First-principles data

- ZrTiSi4 (No. 38), Va_Si^0 (site 1 of 4), supercell of 30 atoms: DFT-r2SCAN density of electronic states g(E) within roughly 0.4 eV on either side of the Fermi level 0.280 states/eV per atom
- HfZrMo2W2 (No. 44): DFT-r2SCAN density of electronic states g(E) within roughly 0.4 eV on either side of the Fermi level 0.484 states/eV per atom
- Mn6CuAlC2 (No. 123), Ti_Mn (site 1 of 3), on 1 of 24 sublattice sites: DFT-PBEsol density of electronic states g(E) within roughly 0.4 eV on either side of the Fermi level 0.858 states/eV per atom, spin polarization around the Fermi energy -11.60 %, total spin magnetic moment of the cell 36.42 Bohr magnetons, maximum spin magnetic moment on a single atom 2.381 Bohr magnetons
- β-Sn (I41/amd), Al substituting for Sn, 12.5% Al: DFT-PBE density of electronic states g(E) within roughly 0.4 eV on either side of the Fermi level 0.499 states/eV per atom
- PdNiSi (No. 157), Va_Si^0 (next to 6 Ni and 3 Pd), supercell of 27 atoms: DFT-r2SCAN density of electronic states g(E) within roughly 0.4 eV on either side of the Fermi level 0.434 states/eV per atom
- zirconium diarsenide (No. 62), Va_As^0 (8-fold site), supercell of 24 atoms: DFT-r2SCAN density of electronic states g(E) within roughly 0.4 eV on either side of the Fermi level 0.212 states/eV per atom
- Si2CGe (No. 160), C_Ge^0, biaxial ε∥ = +0.5%, (0001) plane in the ordered lattice's basis, cell size 28 atoms: SCAN density of electronic states g(E) within roughly 0.4 eV on either side of the Fermi level 0.138 states/eV per atom
- tetragonal tungsten monoboride, (110) face, thickness t = 4.4 Å: DFT-PBE density of electronic states g(E) within roughly 0.4 eV on either side of the Fermi level 0.453 states/eV per atom
- EuLuV2Se8 (No. 119): DFT-PBEsol (remark: doubtful) density of electronic states g(E) within roughly 0.4 eV on either side of the Fermi level 0.476 states/eV per atom, spin polarization around the Fermi energy 74.06 %
- Pd2Ni2AuIn5 (No. 6): DFT-PBEsol density of electronic states g(E) within roughly 0.4 eV on either side of the Fermi level 0.421 states/eV per atom
- NbMoS4 (No. 187), Sb_Nb, +3% biaxial strain in the (0001) plane, 1/4 doping: optB88-vdW density of electronic states g(E) within roughly 0.4 eV on either side of the Fermi level 0.238 states/eV per atom
- ZrTiN2 (No. 166), Va_Zr^0, supercell of 28 atoms: DFT-PBE density of electronic states g(E) within roughly 0.4 eV on either side of the Fermi level 0.306 states/eV per atom
- PdSe2 (Pa-3): DFT-PBE density of electronic states g(E) within roughly 0.4 eV on either side of the Fermi level 0.577 states/eV per atom
- Hf4S2Se3Te3 (No. 156), Va_Te^0 (site 3 of 3), supercell of 36 atoms: PBE+D3(BJ) density of electronic states g(E) within roughly 0.4 eV on either side of the Fermi level 0.314 states/eV per atom
- Nb2CSn MAX phase, P_C, on 1 of 8 sublattice sites: BLYP density of electronic states g(E) within roughly 0.4 eV on either side of the Fermi level 0.517 states/eV per atom
- NbWS3Se, 2D sheet: GFN1-xTB (tight binding) density of electronic states g(E) within roughly 0.4 eV on either side of the Fermi level 0.573 states/eV per atom
- La4MgZn3 (Im-3m): PW91 density of electronic states g(E) within roughly 0.4 eV on either side of the Fermi level 1.008 states/eV per atom
- ThCoSi3 (I4mm): DFT-PBEsol density of electronic states g(E) within roughly 0.4 eV on either side of the Fermi level 0.378 states/eV per atom
- Na4Pd3AuPb4 (C222), neutral Pd-on-Na antisite, 24-atom cell: DFT-PBEsol density of electronic states g(E) within roughly 0.4 eV on either side of the Fermi level 0.393 states/eV per atom
- LaB6 (Pm-3m), Ba substituting for La, 1 in 8: DFT-PBEsol density of electronic states g(E) within roughly 0.4 eV on either side of the Fermi level 0.127 states/eV per atom
- MoSiC2 (No. 186), Va_Mo^0, supercell of 32 atoms: DFT-PBE (remark: doubtful: the average over energy may be far from the value at the Fermi level itself, and can even change the other way) density of electronic states g(E) within roughly 0.4 eV on either side of the Fermi level 0.379 states/eV per atom
- Pt2PbO4 (No. 2), N_O (site 4 of 4), 6.25% N doping: DFT-PBEsol density of electronic states g(E) within roughly 0.4 eV on either side of the Fermi level 0.333 states/eV per atom
- Al4N3P (No. 156): DFT-PBEsol density of electronic states g(E) within roughly 0.4 eV on either side of the Fermi level 0.076 states/eV per atom
- ZrTi2O (No. 65), W_Zr (14-fold site), 25% W doping: DFT-r2SCAN density of electronic states g(E) within roughly 0.4 eV on either side of the Fermi level 0.690 states/eV per atom